Calculations on a Zn atom (bonded to 4 O; 3.07 Å from the defect) at interstitial H (charge -1; as a hydroxyl; nearest metals Ga at 2.2 Å, Ga at 2.5 Å, Zn at 2.6 Å, Zn at 2.6 Å and Zn at 2.9 Å) in amorphous gallium zinc oxide with an atomic Ga:Zn ratio of 1:5 with HSE06 on r²SCAN geometries (remark: such values missed their lab check; a learned potential made the glass; it may ionize in a larger cell; metals trap two of the electrons, and in HSE06 such forms are almost never as stable as charge +1) yield a QCC C_Q for Zn-67 of 33.6 MHz.
With r2SCAN meta-GGA, we obtain for a Zn atom (bonded to 4 O at 1.99 to 2.05 Å) in amorphous indium gallium zinc oxide with an atomic ratio of In:Ga:Zn = 2:1:3 (quenched sample no. 5, free of defects) (remark: such values missed their lab check; a learned potential made the glass) a QCC C_Q for Zn-67 of 17.0 MHz and an electric-field-gradient (EFG) asymmetry η of 0.67.
With HSE06 on r²SCAN geometries, we obtain for a Zn atom (bonded to 4 O; 2.32 Å from the defect) at interstitial H (charge +1; as a hydroxyl; nearest metals Zn at 2.3 Å, Zn at 2.5 Å, Zn at 2.5 Å, In at 2.6 Å and Zn at 2.7 Å) in amorphous indium zinc oxide with an atomic In:Zn ratio of 1:2 (remark: such values missed their lab check; a learned potential made the glass) a QCC C_Q for Zn-67 of -15.0 MHz.
With LAK on r²SCAN geometries, we obtain for a Zn atom (bonded to 3 O and 1 H; to 4 O without the defect; 1.67 Å from the defect) at an O vacancy with one H 3.4 Å away (charge -1; as H on metal; the missing O was bonded to 1 Ga and 2 Zn; the metals nearest to the vacant site are Zn at 1.6 Å, Zn at 1.7 Å, Zn at 2.1 Å, Zn at 2.2 Å and Zn at 3.3 Å) in amorphous In-Ga-Zn oxide (In:Ga:Zn = 1:1:4) (remark: such values missed their lab check; a learned potential made the glass; it may ionize in a larger cell; metals trap two of the electrons, and in HSE06 such forms are almost never as stable as charge +1; includes a lasting rearrangement of the glass) a QCC C_Q for Zn-67 of 42.7 MHz.
Calculations on a Zn atom (bonded to 4 O; 3.82 Å from the defect) at an O vacancy holding two H (charge 0; as two H on metals; the missing O was bonded to 1 In, 1 Ga and 1 Zn; nearest metals Ga at 1.7 Å, Zn at 2.1 Å, In at 2.2 Å, Zn at 3.4 Å and Ga at 3.5 Å) in amorphous indium gallium zinc oxide with an atomic ratio of In:Ga:Zn = 2:1:2 with HSE06 on r²SCAN geometries (remark: such values missed their lab check; a learned potential made the glass; the sign means little, as η is near 1) yield a QCC C_Q for Zn-67 of -22.8 MHz.
With r2SCAN meta-GGA, we obtain for a Zn atom (bonded to 4 O; 3.87 Å from the defect) (the lower in coupling of 2 such) at interstitial H (charge +1; as a hydroxyl; nearest metals Zn at 2.4 Å, Zn at 2.4 Å, Zn at 2.6 Å, Zn at 2.6 Å and In at 2.7 Å) in amorphous indium zinc oxide with an atomic In:Zn ratio of 1:5 (remark: such values missed their lab check; a learned potential made the glass; the sign means little, as η is near 1) a QCC C_Q for Zn-67 of -22.8 MHz and an electric-field-gradient (EFG) asymmetry η of 1.
With LAK on r²SCAN geometries, we obtain for a Zn atom (bonded to 4 O; 3.07 Å from the defect) at interstitial H (charge +1; as a hydroxyl; nearest metals Ga at 2.7 Å, Ga at 2.7 Å, In at 2.8 Å, In at 2.8 Å and In at 3.0 Å) in amorphous In-Ga-Zn oxide (In:Ga:Zn = 4:1:1) (remark: such values missed their lab check; a learned potential made the glass) a QCC C_Q for Zn-67 of 24.5 MHz.
With LAK on r²SCAN geometries, we obtain for a Zn atom (neighbours O at 1.91, 1.96 and 2.17 Å; H at 1.59 Å; nearest metal In at 2.96 Å; 1.59 Å from the defect) at two interstitial H from a split H2 (charge 0; as one H on metal and a hydroxyl; the metals nearest to either H are Zn at 1.6 Å, Ga at 2.4 Å, Zn at 2.5 Å, Ga at 2.6 Å and Zn at 2.7 Å) in low-density amorphous InGaZnO4 (5.53 g/cm³) (remark: such values missed their lab check; a learned potential made the glass) a QCC C_Q for Zn-67 of 37.4 MHz and an electric-field-gradient (EFG) asymmetry η of 0.41.
With r2SCAN meta-GGA, we obtain for a Zn atom (bonded to 5 O; 3.50 Å from the defect) at an O vacancy with one H 2.9 Å away (charge -1; as H on metal; the missing O was bonded to 1 Ga and 2 Zn; the metals nearest to the vacant site are Ga at 1.5 Å, Zn at 1.7 Å, Zn at 1.8 Å, Zn at 2.7 Å and Ga at 3.3 Å) in amorphous In-Ga-Zn oxide (In:Ga:Zn = 1:3:6) (remark: such values missed their lab check; a learned potential made the glass; metals trap two of the electrons, and in HSE06 such forms are almost never as stable as charge +1; the sign means little, as η is near 1) a QCC C_Q for Zn-67 of 13.4 MHz and an electric-field-gradient (EFG) asymmetry η of 0.94.
With HSE06 on r²SCAN geometries, we obtain for a Zn atom (with a share of the trapped electrons; neighbours O at 1.99, 2.03 and 2.18 Å; nearest metal In at 2.72 Å; 1.41 Å from the defect) at an O vacancy (charge 0; the missing O was bonded to 2 In and 2 Zn; nearest metals Zn at 1.4 Å, In at 1.8 Å, Zn at 2.3 Å, In at 3.1 Å and Zn at 3.2 Å) in amorphous indium gallium zinc oxide with an atomic ratio of In:Ga:Zn = 1:3:2 (remark: such values missed their lab check; a learned potential made the glass; the sign means little, as η is near 1) a QCC C_Q for Zn-67 of -15.5 MHz and an electric-field-gradient (EFG) asymmetry η of 0.95.
With r2SCAN meta-GGA, we obtain for a Zn atom (bonded to 4 O; 3.64 Å from the defect) at an O vacancy holding two H (charge 0; as two H on metals; the missing O was bonded to 2 In, 1 Ga and 1 Zn; nearest metals Zn at 2.1 Å, Ga at 2.1 Å, In at 2.2 Å, In at 2.3 Å and In at 3.4 Å) in amorphous In-Ga-Zn oxide (In:Ga:Zn = 5:1:3) (remark: such values missed their lab check; a learned potential made the glass) a QCC C_Q for Zn-67 of -17.0 MHz and an electric-field-gradient (EFG) asymmetry η of 0.55.
With r2SCAN meta-GGA, we obtain for a Zn atom (bonded to 4 O at 1.88 to 2.10 Å) (the lower in coupling of 2 such) in amorphous gallium zinc oxide with an atomic Ga:Zn ratio of 1:2 (quenched sample no. 7, free of defects) (remark: such values missed their lab check; a learned potential made the glass) a QCC C_Q for Zn-67 of 21.3 MHz and an electric-field-gradient (EFG) asymmetry η of 0.66.
With HSE06 on r²SCAN geometries, we obtain for a Zn atom (bonded to 4 O at 1.91 to 2.05 Å) in amorphous gallium zinc oxide with an atomic Ga:Zn ratio of 1:1 (quenched sample no. 3, free of defects) (remark: such values missed their lab check; a learned potential made the glass) a QCC C_Q for Zn-67 of -25.3 MHz.
With HSE06 on r²SCAN geometries, we obtain for a Zn atom (bonded to 4 O at 1.94 to 2.02 Å) in amorphous indium zinc oxide with an atomic In:Zn ratio of 1:1 (quenched sample no. 7, free of defects) (remark: such values missed their lab check; a learned potential made the glass) a QCC C_Q for Zn-67 of 28.0 MHz.
With LAK on r²SCAN geometries, we obtain for a Zn atom (bonded to 4 O; 3.92 Å from the defect) at an O vacancy (charge +2; the missing O was bonded to 4 In and 1 Zn; nearest metals In at 2.3 Å, In at 2.3 Å, Zn at 2.4 Å, In at 2.4 Å and In at 2.5 Å) in amorphous In-Zn oxide (In:Zn = 2:1) (remark: such values missed their lab check; a learned potential made the glass; the sign means little, as η is near 1) a QCC C_Q for Zn-67 of -18.8 MHz.
With HSE06 on r²SCAN geometries, we obtain for a Zn atom (bonded to 5 O at 1.93 to 2.37 Å) in amorphous indium gallium zinc oxide with an atomic ratio of In:Ga:Zn = 3:2:1 (quenched sample no. 6, free of defects) (remark: such values missed their lab check; a learned potential made the glass) a QCC C_Q for Zn-67 of 30.8 MHz.
Calculations on a Zn atom (bonded to 4 O at 1.96 to 2.11 Å) in amorphous indium gallium zinc oxide with an atomic ratio of In:Ga:Zn = 3:1:1 (quenched sample no. 7, free of defects) with r2SCAN meta-GGA (remark: such values missed their lab check; a learned potential made the glass) yield a QCC C_Q for Zn-67 of 22.7 MHz and an electric-field-gradient (EFG) asymmetry η of 0.27.
Calculations on a Zn atom (bonded to 3 O; 3.15 Å from the defect) at an O vacancy with one H 2.7 Å away (charge -1; as H on metal; the missing O was bonded to 1 In, 1 Ga and 1 Zn; the metals nearest to the vacant site are Ga at 1.6 Å, Zn at 1.7 Å, In at 2.3 Å, Zn at 3.2 Å and Zn at 3.7 Å) in amorphous indium gallium zinc oxide with an atomic ratio of In:Ga:Zn = 5:1:6 with LAK on r²SCAN geometries (remark: such values missed their lab check; a learned potential made the glass; it may ionize in a larger cell; metals trap two of the electrons, and in HSE06 such forms are almost never as stable as charge +1) yield a QCC C_Q for Zn-67 of 52.3 MHz.
With LAK on r²SCAN geometries, we obtain for a Zn atom (with a share of the trapped electrons; neighbours O at 2.06, 2.16, 2.21, 2.22 and 2.41 Å; nearest metal Ga at 2.56 Å; 5.58 Å from the defect) at interstitial H (charge -1; as a hydroxyl; nearest metals Ga at 2.4 Å, Ga at 2.6 Å, Zn at 2.7 Å, Ga at 2.8 Å and In at 3.0 Å) in amorphous indium gallium zinc oxide with an atomic ratio of In:Ga:Zn = 1:4:1 (remark: such values missed their lab check; a learned potential made the glass; it may ionize in a larger cell; metals trap two of the electrons, and in HSE06 such forms are almost never as stable as charge +1) a QCC C_Q for Zn-67 of -9.0 MHz and an electric-field-gradient (EFG) asymmetry η of 0.77.
Calculations on a Zn atom (bonded to 4 O; 3.92 Å from the defect) at an O vacancy with one H 2.5 Å away (charge -1; as H on metal; the missing O was bonded to 2 In and 1 Ga; the metals nearest to the vacant site are In at 1.4 Å, Ga at 1.6 Å, In at 2.2 Å, In at 3.2 Å and In at 3.5 Å) in amorphous indium gallium zinc oxide with an atomic ratio of In:Ga:Zn = 10:1:1 with r2SCAN meta-GGA (remark: such values missed their lab check; a learned potential made the glass; metals trap two of the electrons, and in HSE06 such forms are almost never as stable as charge +1) yield a QCC C_Q for Zn-67 of 16.5 MHz and an electric-field-gradient (EFG) asymmetry η of 0.29.
With LAK on r²SCAN geometries, we obtain for a Zn atom (bonded to 3 O and 1 H; to 4 O without the defect; 1.79 Å from the defect) at an O vacancy with one H 2.2 Å away (charge -1; as H on metal; the missing O was bonded to 2 Ga and 1 Zn; the metals nearest to the vacant site are Ga at 1.6 Å, Ga at 1.7 Å, Zn at 2.4 Å, Ga at 3.0 Å and Ga at 3.1 Å) in amorphous gallium zinc oxide with an atomic Ga:Zn ratio of 5:1 (remark: such values missed their lab check; a learned potential made the glass; metals trap two of the electrons) a QCC C_Q for Zn-67 of -25.0 MHz.
Calculations on a Zn atom (bonded to 4 O at 1.89 to 2.14 Å) in amorphous indium gallium zinc oxide with an atomic ratio of In:Ga:Zn = 2:3:1 (quenched sample no. 4, free of defects) with r2SCAN meta-GGA (remark: such values missed their lab check; a learned potential made the glass) yield a QCC C_Q for Zn-67 of 35.5 MHz and an electric-field-gradient (EFG) asymmetry η of 0.06.
Calculations on a Zn atom (bonded to 4 O at 1.89 to 2.08 Å) (the lower in coupling of 2 such) in amorphous In-Zn oxide (In:Zn = 1:3) (defect-free, quenched sample 6) with r2SCAN meta-GGA (remark: such values missed their lab check; a learned potential made the glass) yield a QCC C_Q for Zn-67 of -24.1 MHz and an electric-field-gradient (EFG) asymmetry η of 0.42.